Simulation summary

Calculations on rock-salt cesium fluoride in Fm-3m (+4.5% biaxial strain in the (001) plane) with rev-vdW-DF2 yield an energy relative to the unstrained cell of 16.90 meV/atom and a mean in-plane stress, positive in tension of 1.914 GPa.
With PET-OMat-S (machine-learned potential), we obtain for Zr4CN3 in R-3m (+2.4% biaxial strain in the (0001) plane) an energy relative to the unstrained cell of 18.66 meV/atom and a mean in-plane stress, positive in tension of 9.916 GPa.
Calculations on Co3Ni3Cd2C2 in P4mm (+1.5% biaxial strain in the (110) plane) with PET-OMat-S (machine-learned potential) yield an energy relative to the unstrained cell of 4.556 meV/atom and a mean in-plane stress, positive in tension of 4.226 GPa.
With PET-MAD-S 1.6 (machine-learned potential), we obtain for YAlO3 in R-3c (+0.5% biaxial strain in the (0001) plane) an energy relative to the unstrained cell of 0.813 meV/atom and a mean in-plane stress, positive in tension of 2.541 GPa.
With PET-MAD-S 1.6 (machine-learned potential), we obtain for Cu6InBi in Pmm2 (-1.5% biaxial strain in the (001) plane) an energy relative to the unstrained cell of 2.244 meV/atom and a mean in-plane stress, positive in tension of -1.594 GPa.
Calculations on alpha-tin monoxide in P4/nmm (+3.6% biaxial strain in the (001) plane) with PBE+D3 yield an energy relative to the unstrained cell of 20.74 meV/atom and a mean in-plane stress, positive in tension of 4.720 GPa.
With PET-MAD-S 1.6 (machine-learned potential), we obtain for Ge7Si in P3m1 (+3% biaxial strain in the (0001) plane) an energy relative to the unstrained cell of 17.62 meV/atom and a mean in-plane stress, positive in tension of 3.963 GPa.
Calculations on Sc4InN5 in R-3m (+1.6% biaxial strain in the (0001) plane, other dimensions held) with DFT-PBEsol yield an energy relative to the unstrained cell of 9.197 meV/atom and a mean in-plane stress, positive in tension of 7.860 GPa.